DFT results

revPBE predicts that Ag5NiSn2 in Pmm2 (remark: doubtful: it includes the strain energy of another functional's geometry) has a heat of formation of 0.04 eV/atom.